Calculated properties

r2SCAN+rVV10 run on β-Si3N4(0001) with a mixed termination of 6.0 OH nm⁻² and 6.0 NH nm⁻², etch step (*N)2(*NH)Si(OH) + H2O(g) → (*N)(*NH)Si(OH)2 + *NH (H2O breaking the Si-N back bond (to *N)), simulation cell of 1.50 nm² (remark: the surface is metastable, as it has a lower form) finished: Δμz per cell (surface with adsorbed products − initial surface, z pointing out of the surface) = 0.30 e Å